Calculated properties

Formula & Space group & Case & Functional & Remark & Result \\
\hline
pristine Rh(111) & - & C atom (bonded to 3 H and Si; C-Si 1.86 Å; one of 5 alike) of intact adsorbed SiMe3(NHSiMe3), coverage = 1.01/nm2 & r2SCAN ΔSCF on r2SCAN+rVV10 geometries & its lab check passed, but had no case like this; at best metastable, as a reacted form is lower & core-level C 1s binding energy (from the Fermi level, calibrated to one measured line) 283.74 eV \\
c-elemental silicon & - & $\mathrm{Ir_{Si}}$, charge 0, spin 1/2, about C3v symmetry, nucleus: Si with 4 Si at 2.35 to 2.36 Å, 7.62 Å from the atom with the most spin, mean of 3 alike & HSE & rough, as it's sensitive to the k-mesh; the isotropic part lacks core polarization & principal ²⁹Si hyperfine value (smallest in size) -3.93 MHz; principal ²⁹Si hyperfine value (middle in size) -3.99 MHz; principal ²⁹Si hyperfine value (largest in size) -7.21 MHz \\
amorphous In-Ga-Zn-O (In:Ga:Zn = 2:1:2) & - & Zn atom (bonded to 4 O; to 5 O without the defect; 3.00 Å from the defect) at an O vacancy holding one H (charge -1; as H on metal; the missing O was bonded to 1 In, 1 Ga and 1 Zn; nearest metals Ga at 1.8 Å, Zn at 2.0 Å, In at 2.5 Å, Zn at 3.0 Å and Zn at 3.3 Å) & r²SCAN & not checked against measurements; a learned potential made the glass; it may ionize in a larger cell; metals trap two of the electrons, and in HSE06 such forms are almost never as stable as charge +1; includes a lasting rearrangement of the glass; without the cell's charged background, about 0.2 eV higher per unit of positive charge; with the core hole its sign may differ & initial-state Zn 1s binding-energy shift (relative to its element's mean in the defect-free film) 0.30 eV; initial-state Zn 1s binding-energy shift (relative to the same atom without the defect) 0.33 eV \\
wurtzite gallium mononitride & - & diffusion of the $\mathrm{In_{Ga}}$-$\mathrm{Vac_{Ga}}$ complex, path: the lowest for long-range travel within one plane, charge -3 & GGA-PBEsol & not checked against measurements & migration barrier 1.95 eV \\
H$_2$SO$_4$-aided reaction of Si(NH$_2$)$_2$F-NHSiH$_3$ (SiN cluster model) with liquid water to break the Si-N bond & - & 3 additional explicit water molecules, 1 M preassociated etchant, associative pathway & PBE0-D3(BJ)/SMD//B3LYP-D4 & this method missed its lab check; the change with temperature is unreliable; probably overstates the barrier, as another protonated group would leave first; ωB97M-V's Si-N barriers are far below those from measured etch rates & log10 of the Eyring rate per bond in s⁻¹ (80 °C, 1 mol/L of preassociated etchant) 2.6; log10 of the Eyring rate per bond in s⁻¹ (160 °C, 1 mol/L of preassociated etchant) 4.5 \\
amorphous In-Zn mixed oxide with a molar In-to-Zn ratio of 1:2 & - & O atom (neighbours Zn at 2.04 Å (which has 4 O), In at 2.06 Å (4 O), In at 2.13 Å (4 O); 1.87 Å from the defect) at an O vacancy (charge +2; the missing O was bonded to 4 In; nearest metals In at 2.1 Å, In at 2.2 Å, In at 2.4 Å, In at 2.8 Å and Zn at 3.0 Å) & LAK on r2SCAN geometries & such values missed their lab check; a learned potential made the glass; includes a lasting rearrangement of the glass & quadrupole coupling C_Q of ¹⁷O 2.86 MHz; field-gradient asymmetry η 0.52 \\
β-Si$_3$N$_4$(0001) slab carrying 6.0 OH and 6.0 NH surface groups per nm² & - & reaction OH* + EtOH → OEt* + H2O (EtOH = ethanol), 1.50 nm² supercell & optB88-vdW//r2SCAN+rVV10 & not checked against measurements; the slab has a lower form & reaction energy (from the separated reactants to the adsorbed products) -0.67 eV; reaction energy (from the separated reactants to the separated products) -0.16 eV; desorption energy of the gaseous product 0.51 eV \\
hafnium zirconate & #7 & $\mathrm{La_{Hf}}$, polar orthorhombic phase, Hf and Zr in alternate (001) planes, charge +2, spin 3/2, about C1 symmetry, nucleus: O with 2 Zr at 2.09 to 2.34 Å, 1 Hf at 2.20 Å and 1 O at 2.25 Å, 2.78 Å from the atom with the most spin & DD-PBE0 on HSE06 geometries & a lower, rearranged state exists; the defect's images may have set the spin's place & isotropic ¹⁷O hyperfine coupling a -16.4 MHz; axial ¹⁷O hyperfine coupling b (A∥ = a + 2b) -27.0 MHz; quadrupole coupling eQVzz/h of ¹⁷O -8.40 MHz; net spin on the atom (in its Voronoi cell) 0.510 electrons \\
amorphous In-Zn mixed oxide with a molar In-to-Zn ratio of 1:3 & - & O atom (neighbours Zn at 1.90 Å (which has 3 O), Zn at 1.93 Å (4 O), Zn at 2.01 Å (4 O), In at 2.16 Å (6 O); 3.43 Å from the defect) at an O vacancy (charge +1; the missing O was bonded to 1 In and 3 Zn; nearest metals Zn at 2.0 Å, Zn at 2.2 Å, In at 2.4 Å, Zn at 2.8 Å and Zn at 3.4 Å) & r²SCAN & not checked against measurements; a learned potential made the glass; it may ionize in a larger cell; this form is never the stable one in HSE06 & isotropic ¹⁷O hyperfine coupling -44.9 MHz; principal ¹⁷O hyperfine value (smallest in size) -35.3 MHz; principal ¹⁷O hyperfine value (middle in size) -35.6 MHz; principal ¹⁷O hyperfine value (largest in size) -63.7 MHz \\
Pd(CH$_3$N$_5$)(OH)(H$_2$O)$_2$⁺ (aq) & - & square planar, singlet, ligand bound by 1 ring N, protonated at ring N; ligand, in any protonation state: 5-aminotetrazolate & B3LYP-D4/C-PCM with no outer waters & - & bond length from Pd to the ligand's ring N 2.003 Å; bond length from Pd to hydroxide 1.976 Å; shortest bond length from Pd to water 2.084 Å; longest bond length from Pd to water 2.102 Å \\
β-gallium sesquioxide & #12 & $\mathrm{Ni_{Ga}}$, most favourable atomic arrangement for each defect charge & HSE & the supercell may bias an open shell's anisotropy; not checked against measurements & transition level above the valence band top at a hydrostatic volume change of -1.5% (0/-1) 1.842 eV; transition level above the valence band top at a hydrostatic volume change of +1.5% (0/-1) 1.668 eV; transition level above the valence band top at -2% biaxial strain in the (001) plane (0/-1) 1.928 eV; transition level above the valence band top at +2% biaxial strain in the (001) plane (0/-1) 1.471 eV; transition level above the valence band top at -1% strain under uniaxial stress along [100] (0/-1) 1.802 eV; transition level above the valence band top at +1% strain under uniaxial stress along [100] (0/-1) 1.710 eV \\
InGaZnO$_4$ (amorphous, quench rate = 3 K/ps) & - & O atom (bonded to 3 In and 1 Zn at 2.01 to 2.18 Å), quenched sample no. 1, free of defects & HSE06 on r2SCAN geometries & such values missed their lab check; a learned potential made the glass & quadrupole coupling C_Q of ¹⁷O -2.37 MHz \\
cleavage of the Si-H bond in Si(OH)F$_2$-H by aqueous F⁻ & - & 3 extra explicit H2O, [etchant] = 1 M, associative pathway & LC-ωPBE-D3(BJ)/SMD//B3LYP-D4 & this method missed its lab check & Gibbs energy barrier at 25 °C (largest rise from the reactants or any minimum reached first) 94.9 kJ/mol; log10 of the Eyring rate per bond in s⁻¹ (25 °C, 1 mol/L of etchant) -3.8 \\
tetragonal WSi2 & I4/mmm & - & PBEsol + Boltzmann transport & the same calculation in r2SCAN missed its lab check & phonon-limited resistivity at 373 K (along a) 17.2 μΩ cm; phonon-limited resistivity at 373 K (along c) 11.5 μΩ cm; phonon-limited resistivity at 373 K (averaged over directions) 14.7 μΩ cm \\
Ir(cyclo[C(CHCH$_3$)CHCHCHCH]) on the Ir(211) surface & - & - & r2SCAN+rVV10//rev-vdW-DF2 & the same calculation in rev-vdW-DF2 missed its lab check & formation energy (against Ir(s), CH4(g) and H2(g)) 4.90 eV \\
two-atom system of uncharged Li and O in free space & - & most stable electronic state found within the spin-unrestricted approach & scalar-relativistic r2SCAN & - & expectation value of S² (0.6 Å apart) 0.75; expectation value of S² (0.7 Å apart) 0.75; expectation value of S² (0.8 Å apart) 0.75; expectation value of S² (0.9 Å apart) 0.75; expectation value of S² (1 Å apart) 0.75; expectation value of S² (1.1 Å apart) 0.76 \\
a free-standing (101) film of 8 cation layers cut from tetragonal (P42/nmc) ZrO2 & - & indexed on a 3.6 × 3.6 × 5.2 Å cell, with 4 × (O replaced by 2 F) on each face per 45 Å² cell & r2SCAN+rVV10 & not checked against measurements; it may have no barrier to the lower form; only metastable; the k-mesh can miss a band edge & electron affinity (from the bulk band edge, face with the higher vacuum level) 4.67 eV; electron affinity (from the bulk band edge, face with the lower vacuum level) 4.64 eV \\
bare Cu(111) surface & - & reaction RuO4 → RuO3* + O* at a full inhibitor layer of 1,3-dimethylimidazol-2-ylidene (bound by IMe → C5H7N2* + ½ H2; 3.4 per nm²), less one molecule per cell,, 1.48 nm² supercell, gas pressure 10 Pa & transition-state theory on rev-vdW-DF2//r2SCAN+rVV10 & not checked against measurements; the inhibitors move aside, over an unknown barrier; with estimated vibrations & Arrhenius activation energy of the reaction from the adsorbed state (250 °C) 0.68 eV; log10 of the rate constant of the reaction from the adsorbed state in s⁻¹ (250 °C) 6.6; log10 of the reverse rate constant in s⁻¹ (250 °C) 10.5; log10 of the forward rate per site in s⁻¹, ignoring the reverse reaction (250 °C) 4.3 \\
electron-impact fragmentation of RhOCl gas into the cation RhO⁺ and the atomic anion Cl⁻ & - & - & r2SCAN-D4//ωB97X-D3(BJ) & not checked against measurements & thermochemical threshold energy at 0 K 8.75 eV \\
one Fe atom on free-standing pristine monolayer 1T-TiS2 & - & at the transition state for passing through & r2SCAN+rVV10 & - & deformation energy of the sheet 2.84 eV \\
RuSi & Pm-3m & free-standing 0.41 nm thick (110) film, 2 atomic layers & r²SCAN & - & relaxed interlayer spacing (layers 1 and 2 from the top) 1.975 Å \\
OH* dissociation to H* and O* on the Mo(321) surface & - & - & r2SCAN+rVV10//rev-vdW-DF2 & the same calculation in rev-vdW-DF2 missed its lab check & activation barrier from the adsorbed reactant 0.89 eV \\
amorphous In-Ga-Zn-O (In:Ga:Zn = 1:3:2) & - & Ga atom (with a share of the trapped electrons; neighbours O at 1.89, 1.92 and 1.94 Å; nearest metal Zn at 2.38 Å; 3.25 Å from the defect) at interstitial H (charge -1; as a hydroxyl; nearest metals Zn at 2.4 Å, Zn at 2.5 Å, Ga at 2.5 Å, Zn at 2.8 Å and In at 3.1 Å) & HSE06 ΔSCF on r2SCAN geometries & not checked against measurements; a learned potential made the glass; metals trap two of the electrons, and in HSE06 such forms are almost never as stable as charge +1; includes a lasting rearrangement of the glass; without the cell's charged background, about 0.2 eV higher per unit of positive charge & core-level Ga 2p binding-energy shift (relative to its element's mean in the defect-free film) -0.91 eV \\
bare Pt(111) & - & one impact of a neutral 4 eV Xe atom, incident at 45° from the normal, on a line that passes 1.63 Å from Pt at the top and 1.95 Å from Pt at the top, slab at 0 K, at the moment of the greatest force on the projectile & r²SCAN & not checked against measurements; one trajectory, not a mean & potential energy (relative to the slab at rest and the projectile far away) 1.65 eV \\